Computed values

According to HSE06 (relaxed in HSE06), an interstitial O2 molecule in a-InGaZnO of composition In:Ga:Zn = 1:1:2 (relative to O2 in the gas phase, for EF at the conduction band minimum) (remark: a learned potential made the glass; not checked against measurements, and a related check on crystals missed; without dispersion) has a standard deviation over sites beside voids of the formation energy (charge 0) of 0.46 eV, a standard deviation over sites beside voids of the formation energy (charge -1) of 0.54 eV and a standard deviation over sites beside voids of the formation energy (charge -2) of 0.67 eV.
According to HISS, an interstitial H2 molecule in amorphous In-Ga-Zn oxide (In:Ga:Zn = 1:2:1) (Fermi level at the conduction band minimum, against H2 gas) (remark: a learned potential made the glass; not checked against measurements) has a standard deviation over sites beside voids of the formation energy (charge 0, where H2 stays whole) of 0.09 eV.
According to HISS, one extra H2O molecule (intact or dissociated into two OH groups) in amorphous In-Ga-Zn-O (In:Ga:Zn = 2:1:2) (Fermi level at the conduction band minimum, against water vapour) (remark: a learned potential made the glass; not checked against measurements, and a related check on crystals missed; without dispersion) has a standard deviation over sites beside voids of the formation energy (charge 0, as two hydroxyls) of 0.44 eV and a standard deviation over sites beside voids of the formation energy (charge 0, as a whole molecule) of 0.24 eV.
According to DFT-HSE06, an interstitial O2 molecule in a-InGaZnO of composition In:Ga:Zn = 3:1:1 (relative to O2 in the gas phase, for EF at the conduction band minimum) (remark: a learned potential made the glass; not checked against measurements, and a related check on crystals missed; without dispersion) has a standard deviation over sites beside voids of the formation energy (charge 0) of 0.31 eV, a standard deviation over sites beside voids of the formation energy (charge -1) of 0.35 eV and a standard deviation over sites beside voids of the formation energy (charge -2) of 0.32 eV.